First-principles data

| Crystal | Symmetry | Case | Method | Result |
|---|---|---|---|---|
| trigonal Cs₂NaMnH₆ | P3̄m1, #164 | +3% equibiaxial strain in (0001), other strain components zero | B1WC | maximum local spin moment 2.106 μ_B |
| hexagonal Ga₄Se₃S | P6₃mc, #186 | at a pressure of 6 GPa | DFT-LDA | average electron effective mass 0.33 m_0 |
| Mn2RuAuSb2 | P-4m2 | +3% uniaxial strain along [110] | PET-OMat-S (machine-learned potential) | volume per atom 20.4 Å3/atom |
| orthorhombic AgCu₂MnSe₄ | Aem2, #39 | - | MACE-MPA-0 (machine-learned potential) | transverse wave speed cT in a polycrystalline solid 1.490 km s⁻¹; ΘD (elastic) 176.1 K |
| GaAl3N3Sb | P3m1 | - | HSE | computed band gap 0.00 eV |
| rhombohedral Cd₃Mg₂Te₅ | R3m, #160 | +2.4% isotropic strain within the (0001) plane | DFT-LDA | average electron effective mass 0.08 m_0 |
| tetragonal Sn₄GeTe₅ | I4/mmm, #139 | - | MS0 | volume per atom 30.3 Å3/atom |
| BaScP2O8 | P-3m1 | - | GGA-PBEsol | volume per atom 14.8 Å3/atom |
| In5BAlP7 | R3m | - | r²SCAN | formation energy per atom -0.23 eV atom⁻¹ |
| Ca4AgSnN2 | Amm2 | +2.4% uniaxial strain along [001], other dimensions held | r²SCAN | nearest-neighbor distance averaged over all atoms 2.494 Å; shortest Ca–neighbor distance in the first coordination shell 2.393 Å; longest Ca bond length in the first coordination shell 2.525 Å |
| trigonal Li₃AgLu₄S₈ | P3̄m1, #164 | - | r²SCAN | average electron effective mass 0.52 m_0 |
| trigonal V₃Si₅C₈ | P3m1, #156 | - | PET-OMat-S (machine-learned potential) | formation energy per atom 0.00 eV atom⁻¹ |